Formula, System, Functional, Remark, Result
gaseous Ge(vinyl)4, name: tetravinylgermane, G0W0@ωB97X-D3(BJ)//ωB97X-D3(BJ), -, "binding energy of occupied level 7 (counted from the highest, with levels of like energy grouped) 15.0 eV; binding energy of occupied level 8 (counted from the highest, with levels of like energy grouped) 15.6 eV; binding energy of occupied level 9 (counted from the highest, with levels of like energy grouped) 16.8 eV; binding energy of occupied level 10 (counted from the highest, with levels of like energy grouped) 18.7 eV; binding energy of occupied level 11 (counted from the highest, with levels of like energy grouped) 19.7 eV"
gaseous Si(SiMe3)Cl3, name: trichloro(trimethylsilyl)silane, G0W0@ωB97X-D3(BJ)//ωB97X-D3(BJ), -, "binding energy of occupied level 7 (counted from the highest, with levels of like energy grouped) 14.1 eV; binding energy of occupied level 8 (counted from the highest, with levels of like energy grouped) 14.5 eV; binding energy of occupied level 9 (counted from the highest, with levels of like energy grouped) 14.8 eV; binding energy of occupied level 10 (counted from the highest, with levels of like energy grouped) 16.0 eV; binding energy of occupied level 11 (counted from the highest, with levels of like energy grouped) 17.7 eV"
gaseous Co(C2Me2)(CO)2(NO), name: (2-butyne)dicarbonyl(nitrosyl)cobalt, G0W0@ωB97X-D3(BJ)//ωB97X-D3(BJ), not checked against measurements; spin-contaminated, "binding energy of occupied level 7 (counted from the highest, with levels of like energy grouped) 9.5 eV; binding energy of occupied level 8 (counted from the highest, with levels of like energy grouped) 9.5 eV; binding energy of occupied level 9 (counted from the highest, with levels of like energy grouped) 10.4 eV; binding energy of occupied level 10 (counted from the highest, with levels of like energy grouped) 10.6 eV; binding energy of occupied level 11 (counted from the highest, with levels of like energy grouped) 10.9 eV; binding energy of occupied level 12 (counted from the highest, with levels of like energy grouped) 11.2 eV"
gaseous PO2Br, name: bromodioxophosphorus, G0W0@ωB97X-D3(BJ)//ωB97X-D3(BJ), -, "binding energy of occupied level 7 (counted from the highest, with levels of like energy grouped) 15.6 eV; binding energy of occupied level 8 (counted from the highest, with levels of like energy grouped) 16.2 eV; binding energy of occupied level 9 (counted from the highest, with levels of like energy grouped) 18.8 eV"
gaseous AlHCl, name: chlorohydridoaluminium, G0W0@ωB97X-D3(BJ)//ωB97X-D3(BJ), not checked against measurements, "binding energy of occupied level 7 (counted from the highest, with levels of like energy grouped) 15.0 eV; binding energy of occupied level 8 (counted from the highest, with levels of like energy grouped) 24.9 eV"
gaseous GeH2(OMe), name: dihydrido(methoxo)germanium, G0W0@ωB97X-D3(BJ)//ωB97X-D3(BJ), not checked against measurements, "binding energy of occupied level 7 (counted from the highest, with levels of like energy grouped) 14.8 eV; binding energy of occupied level 8 (counted from the highest, with levels of like energy grouped) 15.6 eV; binding energy of occupied level 9 (counted from the highest, with levels of like energy grouped) 17.9 eV; binding energy of occupied level 10 (counted from the highest, with levels of like energy grouped) 18.4 eV; binding energy of occupied level 11 (counted from the highest, with levels of like energy grouped) 22.4 eV; binding energy of occupied level 12 (counted from the highest, with levels of like energy grouped) 30.7 eV"
gaseous GeHFCl, name: chlorofluorogermyl radical, G0W0@ωB97X-D3(BJ)//ωB97X-D3(BJ), not checked against measurements, "binding energy of occupied level 7 (counted from the highest, with levels of like energy grouped) 15.3 eV; binding energy of occupied level 8 (counted from the highest, with levels of like energy grouped) 15.3 eV; binding energy of occupied level 9 (counted from the highest, with levels of like energy grouped) 15.8 eV; binding energy of occupied level 10 (counted from the highest, with levels of like energy grouped) 18.5 eV; binding energy of occupied level 11 (counted from the highest, with levels of like energy grouped) 19.1 eV; binding energy of occupied level 12 (counted from the highest, with levels of like energy grouped) 25.5 eV"
gaseous Ni(CO)3(py), name: tricarbonyl(pyridine)nickel, G0W0@ωB97X-D3(BJ)//ωB97X-D3(BJ), not checked against measurements, "binding energy of occupied level 7 (counted from the highest, with levels of like energy grouped) 14.0 eV; binding energy of occupied level 8 (counted from the highest, with levels of like energy grouped) 14.6 eV; binding energy of occupied level 9 (counted from the highest, with levels of like energy grouped) 14.7 eV; binding energy of occupied level 10 (counted from the highest, with levels of like energy grouped) 15.2 eV; binding energy of occupied level 11 (counted from the highest, with levels of like energy grouped) 15.3 eV; binding energy of occupied level 12 (counted from the highest, with levels of like energy grouped) 15.6 eV"